DFT results

- N segregated at the Σ5 (210)[001] symmetric tilt grain boundary in bcc Mo, one solute atom per 0.89 nm²: RPBE (remark: only its sign in r2SCAN was checked against measurements) Rice-Wang change in work of separation per solute atom, solute left in its as-cleaved position (negative if embrittling) -0.45 eV
- C at the Σ13 (320)[001] symmetric tilt grain boundary in fcc Cu, one solute atom per 0.69 nm²: DFT-PBEsol (remark: only its sign in r2SCAN was checked against measurements) Rice-Wang change in work of separation per solute atom, solute left in its as-cleaved position (negative if embrittling) 0.00 eV
- P segregated at the Σ7 (21-30)[0001] symmetric tilt grain boundary in hcp Ru, one solute atom per 0.61 nm²: RPBE (remark: only its sign in r2SCAN was checked against measurements; the host has moments that may be an artifact) Rice-Wang change in work of separation per solute atom, solute left in its as-cleaved position (negative if embrittling) -1.03 eV
- Zn substituting for Ru at the Σ3 (112)[1-10] symmetric tilt grain boundary in CsCl-type RuAl, one solute atom per 0.87 nm²: DFT-r2SCAN (remark: not checked against measurements; the host has moments that may be an artifact) Rice-Wang change in work of separation per solute atom, solute at its most stable site on either fracture surface (negative if embrittling) -1.19 eV, Δ(2γ_int), solute at its most stable site on either fracture surface -0.22 J/m2, surface segregation energy from a substitutional site in bulk RuAl, solute at its most stable site on either fracture surface (negative if bound) -1.51 eV
- Co at the Σ3 (111)[1-10] symmetric tilt grain boundary in fcc Rh, one solute atom per 0.75 nm²: DFT-PBEsol (remark: only its sign in r2SCAN was checked against measurements) Rice-Wang change in work of separation per solute atom, solute at its most stable site on either fracture surface (negative if embrittling) -0.08 eV
- Ni-site Zn at the [1-10] symmetric tilt Σ3 (112) grain boundary in CsCl-type NiAl, one solute atom per 0.80 nm²: DFT-r2SCAN (remark: not checked against measurements) Rice-Wang change in work of separation per solute atom, solute at its most stable site on either fracture surface (negative if embrittling) -0.96 eV, Δ(2γ_int), solute at its most stable site on either fracture surface -0.19 J/m2, surface segregation energy from a substitutional site in bulk NiAl, solute at its most stable site on either fracture surface (negative if bound) -1.31 eV
- Si-site Sb at the (131) twin boundary in the C54 phase of TiSi2, one solute atom per 0.73 nm², with a the shortest axis and c the longest: RPBE (remark: not checked against measurements) Rice-Wang change in work of separation per solute atom, solute at its most stable site on either fracture surface (negative if embrittling) -1.63 eV
- Si at the coincidence interface of Rh(111) with N-terminated TiN(111), one solute atom per 1.00 nm², matched at 16:13 surface cells, rotated by 13.9°, TiN strained by -0.4% and -0.4%: RPBE (remark: the same calculation in r2SCAN missed its lab check; an idealized interface, with no sites tried inside the TiN) effect of solute on work of separation, per solute atom, Rice-Wang (positive = cohesion-enhancing, negative = embrittling), Rh-side fracture surface carrying the solute -0.36 eV
- B substituting for Si at the coincidence interface of B20 CoSi(001) with Ta-terminated WC-type TaN(0001), one solute atom per 1.54 nm², matched at 8:21 surface cells, rotated by 0°, TaN strained by -0.5% and -1.5%: RPBE (remark: the same calculation in r2SCAN missed its lab check; an idealized interface, with no sites tried inside the TaN; the interface was relaxed in a higher electronic state; the host has moments that may be an artifact; the conductor would break within itself first) Δ(2γ_int) per solute atom in the Rice-Wang model, solute on the CoSi fracture surface (negative = embrittling) 1.06 eV
- Al segregant at the N-terminated Ir(111)/TiN(111) coincidence interface, one solute atom per 1.02 nm², matched at 16:13 surface cells, rotated by 13.9°, TiN strained by 0.8% and 0.8%: DFT-PBEsol (remark: the same calculation in r2SCAN missed its lab check; an idealized interface, with no sites tried inside the TiN) effect of solute on work of separation, per solute atom, Rice-Wang (positive = cohesion-enhancing, negative = embrittling), Ir-side fracture surface carrying the solute 0.04 eV
- Zn segregant at the Ti-terminated Cu(111)/TiN(111) coincidence interface, one solute atom per 0.66 nm², matched at 4:3 surface cells, rotated by 30°, TiN strained by -2.4% and -2.4%: DFT-PBEsol (remark: the same calculation in r2SCAN missed its lab check; an idealized interface, with no sites tried inside the TiN; the conductor would break within itself first) Δ(2γ_int) per solute atom in the Rice-Wang model, solute on the TiN fracture surface (negative = embrittling) 0.12 eV
- interfacial Cl at coincident Mo(110)/TiN(001), one solute atom per 0.84 nm², matched at 12:10 surface cells, rotated by 26.2°, TiN strained by -1.9% and -4.1%: DFT-r2SCAN (remark: this method missed its lab check; an idealized interface, with no sites tried inside the TiN; the fracture surfaces are metastable) effect of solute on work of separation, per solute atom, Rice-Wang (positive = cohesion-enhancing, negative = embrittling), Mo-side fracture surface carrying the solute -3.84 eV, ΔW_sep (solute on the Mo fracture surface) -0.73 J/m2
- O at the Ru(0001)/TiN(111) coincidence interface with Ti-terminated TiN, one solute atom per 1.01 nm², matched at 16:13 surface cells, rotated by 13.9°, TiN strained by 0.3% and 0.3%: DFT-r2SCAN (remark: this method missed its lab check; an idealized interface, with no sites tried inside the TiN; the conductor would break within itself first) effect of solute on work of separation, per solute atom, Rice-Wang (positive = cohesion-enhancing, negative = embrittling), Ru-side fracture surface carrying the solute -0.58 eV, ΔW_sep (solute on the Ru fracture surface) -0.09 J/m2
- Si at the Ir(111)/α-quartz SiO2(0001) coincidence interface with O-terminated SiO2, one solute atom per 0.83 nm², matched at 13:4 surface cells, rotated by 13.9°, SiO2 strained by -0.4% and -0.4%: DFT-r2SCAN (remark: this method missed its lab check; an idealized interface, with no sites tried inside the SiO2; the partner has distorted; a lower, rearranged form isn't counted; the fracture surfaces are metastable; the bare oxygen-rich face may have a lower form) effect of solute on work of separation, per solute atom, Rice-Wang (positive = cohesion-enhancing, negative = embrittling), Ir-side fracture surface carrying the solute 2.22 eV, ΔW_sep (solute on the Ir fracture surface) 0.43 J/m2
- Al-site Zn at the symmetric tilt grain boundary with (112) boundary plane and [1-10] tilt axis in θ-CuAl2, one solute atom per 0.83 nm²: RPBE (remark: not checked against measurements; the fracture surfaces are metastable) Rice-Wang change in work of separation per solute atom, solute at its most stable site on either fracture surface (negative if embrittling) -0.18 eV
- interstitial H at the CoAl(110)/Si-terminated 3C-SiC(111) interface, one solute atom per 0.90 nm², matched at 8:11 surface cells, rotated by 12.4°, SiC strained by 3.1% and -3.3%: DFT-r2SCAN (remark: this method missed its lab check; an idealized interface, with no sites tried inside the SiC; the host has moments that may be an artifact; may not be fully relaxed; the interface was relaxed in a higher electronic state) Δ(2γ_int) per solute atom in the Rice-Wang model, solute on the CoAl fracture surface (negative = embrittling) -0.53 eV, change in work of separation per unit area, solute on the CoAl fracture surface -0.09 J/m2